La4O4Te [#139] by r2SCAN+D4 → G 25 GPa, Young's modulus 65 GPa
ZrZnGa22As24 [#44] by DFT-r2SCAN → G 42 GPa, Young's modulus 106 GPa